Simulation summary

According to HSE06-D3(BJ)//r2SCAN+rVV10 with a CCSD(T) cluster correction, the reaction N-H* + SiH3(NEt2) → N-SiH3* + HNEt2 (first ligand exchange) on β-Si$_{3}$N$_{4}$(0001) surface with 6.0 NH$_{2}$/nm² and 6.0 NH/nm² (1.50 nm² cell) (remark: not checked against measurements) has a reactant adsorption energy (negative if bound) of -0.56 eV, a net energy change from isolated reactants to isolated products of -0.47 eV, an energy of reaction with all products still adsorbed, relative to the isolated reactants of -0.76 eV and an energy change on desorption of the product molecule (adsorbed → gas) of 0.29 eV.

At the RPBE level, an ordered alloy with Ta on 1 of 16 Cu sites in Cu in Fm-3m (neutral Cu15Ta cell of symmetry Im-3m) shows an average lattice constant a (per host unit cell) of 3.719 Å.

According to r2SCAN-D4/SMD//B3LYP-D4, Zr–O bond cleavage in Zr(OH)F$_{2}$-OZr(OH)$_{3}$ (a cluster model of ZrO$_{2}$) by H$_{3}$PO$_{4}$ in aqueous solution (3 further explicit waters, etchant at 1 mol/L, an alternative to the lowest path found, a path on which the metal first binds the new group) (remark: this method missed its lab check; the metal has fewer neighbors than in many solids, so may react far more easily than its film; the metal may hold too few waters; ωB97M-V's barriers on metals are below measured ones; forms with a further bridge, which can be much lower, were left out) has a ΔG‡ at 25 °C (maximum rise in G from the reactants or any prior minimum) of 54.6 kJ mol⁻¹.

According to HSE06, an In vacancy defect next to an O-on-P substitution in InP (indium phosphide) (charge -1, spin 1/2, about Cs symmetry, nucleus: P with 3 In at 2.51 to 2.53 Å, 3.98 Å from the atom with the most spin, mean of 2 alike) (remark: the isotropic part lacks core polarization) has an isotropic ³¹P hyperfine coupling constant of 67.9 MHz and a ³¹P anisotropic hyperfine coupling constant b (A∥ = a + 2b) of 7.60 MHz.

According to r2SCAN, an In atom (bonded to 4 O; 3.68 Å from the defect) at an O vacancy (charge 0; the missing O was bonded to 2 In and 2 Zn; nearest metals Zn at 1.4 Å, Zn at 1.5 Å, In at 2.4 Å, In at 2.6 Å and Zn at 3.6 Å) in non-crystalline In–Ga–Zn oxide with [In]:[Ga]:[Zn] = 3:1:1 (remark: not checked against measurements; a learned potential made the glass; with the core hole its sign may differ) has an In 1s XPS binding energy shift (initial-state approximation) referenced to the mean of all In sites in the defect-free film of 0.00 eV and a change in the atom's initial-state In 1s binding energy on introducing the defect of -0.04 eV.

At the HSE06 level, lanthanum-substituted HfO$_{2}$ in the ferroelectric o-phase (Pca21) with a cation doping level of 12.5%, a compensating vacancy concentration of 3.12% of O sites and sequential dopant filling of adjacent (001) cation layers (stress-free, Hf28La4O62 cell) (remark: not checked against measurements; the polar phase is strongly distorted) shows an arithmetic mean of the Voigt and Reuss bulk moduli of 205 GPa and a modulus of rigidity (Hill average) of 91 GPa.

According to DD-PBE0 on HSE06 geometries, the F interstitial next to a Zr-on-In substitution in bixbyite indium oxide in Ia$\bar{3}$ (charge +1, spin 1/2, on the In site with 6 O at a mean 2.19 Å, about C1 symmetry, nucleus: Zr with 6 O at 2.08 to 2.19 Å and 1 F at 2.09 Å, part of the defect, 2.14 Å from the atom with the most spin) (remark: a lower, rearranged state exists) has a ⁹¹Zr nuclear quadrupole coupling constant (NQCC) of 27.5 MHz and a site spin magnetisation (Voronoi-cell integration) of -0.012 electrons.

At the HSE06 on r2SCAN geometries level, an O atom (of a hydroxyl; neighbours In at 2.07 Å (which has 6 O), In at 2.17 Å (5 O); H at 0.979 Å; 0.98 Å from the defect) at interstitial H (charge +1; as a hydroxyl; nearest metals In at 2.5 Å, In at 2.5 Å, In at 2.7 Å, Zn at 3.0 Å and In at 3.3 Å) in non-crystalline In–Ga–Zn oxide with [In]:[Ga]:[Zn] = 2:1:2 (remark: such values missed their lab check; a learned potential made the glass) shows a ¹⁷O C_Q of -5.52 MHz and a quadrupole asymmetry parameter η of 0.64.

According to RPBE on r2SCAN geometries, one impact of a neutral 25 eV Ar atom on α-cristobalite SiO2(101) with 4.9 OCH3 per nm² (incident along the normal, on a line that passes 2.00 Å from H 1.9 Å above the top and 1.51 Å from H 0.6 Å above the top, slab at 0 K) (remark: not checked against measurements; one trajectory, not a mean) has a permanent energy change from the Ar impact (relaxed slab with the Ar and any ejected species at rest, vs. untouched slab and free projectile) of 3.00 eV.

At the r2SCAN on r2SCAN+rVV10 geometries level, reacted Hf(NEtMe)4 (turned into C12H33HfN4 (with H from the slab, on O)) on am-HfO$_{2}$ with a surface OH concentration of 6.7 per nm² (coverage 0.42 per nm²) (remark: one small patch, and a learned potential made the glass; other products may be lower) shows a vacuum level with the adsorbate relative to that of the adsorbate-free surface of 0.12 eV.

According to r2SCAN+rVV10, initially bare rutile GeO2(110), after replacing 2.8 O per nm² by 2 F each (1.07 nm² cell) (remark: sensitive to the slab's thickness) has a mean net atomic charge (Bader) of added F with 2 Ge neighbors of -0.72 e and a ⟨d(F–Ge)⟩ for added F bonded to 2 Ge of 1.922 Å.

According to r2SCAN+rVV10, one adsorbed tungsten atom at a step with a triangular microfacet (B type) on the (111) surface of silver (remark: this method missed its lab check on metal adatoms; the adatom is metastable, as it's lower once it enters or rearranges the surface) has a ΔE$_{ads}$ at the bottom of the step, from the free atom (negative for exothermic adsorption) of -3.277 eV.

According to r2SCAN+rVV10, the etch step (*Si)(*SiH)2SiCl + HF(g) → (*Si)(*SiH)SiClF + *SiH2 (HF breaking the Si-Si chain bond) on Si(110) with a monolayer of H (one on each outermost Si atom) (1.25 nm² cell) (remark: this method missed its lab check on barriers) has an energy barrier from the adsorbed reactants to the transition state of 2.12 eV, a transition-state energy relative to the separated reactants of 1.88 eV and a reverse barrier of 1.69 eV.

At the optB88-vdW//rev-vdW-DF2 level, Pt(CH$_{2}$CHCH$_{2}$)$_{2}$* ⟶ Pt(CH$_{2}$CHCH$_{2}$)(CH$_{2}$CHCH)* + H* on a 5.7 nm⁻² I-precovered, Si-terminated PtSi(011) surface (b < a < c) (1.58 nm² cell) (remark: the same calculation in rev-vdW-DF2 missed its lab check on clean surfaces' barriers; the surface itself rearranges; the layer rearranges into a higher form than its reference, and a lower one may exist; an adsorbed state may be short-lived; only an estimate, as no saddle converged) shows an activation energy from the adsorbed reactant of 1.13 eV.

At the r2SCAN level, an O atom (bonded to 3 In and 1 Ga; 3.41 Å from the defect) at interstitial H (charge +1; as a hydroxyl; nearest metals In at 2.6 Å, In at 2.6 Å, In at 3.0 Å, In at 3.4 Å and In at 3.4 Å) in indium gallium oxide (amorphous, 1 In per 1 Ga) (remark: such values missed their lab check; a learned potential made the glass) shows a ¹⁷O C_Q of 2.58 MHz and a quadrupole asymmetry parameter η of 0.28.

At the r2SCAN level, an O atom (bonded to 4 Zn; 2.55 Å from the defect) at an O vacancy with one H 2.3 Å away (charge -1; as H on metal; the missing O was bonded to 1 In and 3 Zn; the metals nearest to the vacant site are In at 1.5 Å, Zn at 1.7 Å, Zn at 1.9 Å, Zn at 2.4 Å and Zn at 3.4 Å) in indium zinc oxide (amorphous, 1 In per 1 Zn) (remark: such values missed their lab check; a learned potential made the glass; it may ionize in a larger cell; metals trap two of the electrons, and in HSE06 such forms are almost never as stable as charge +1) shows a ¹⁷O C_Q of -1.90 MHz and a quadrupole asymmetry parameter η of 0.50.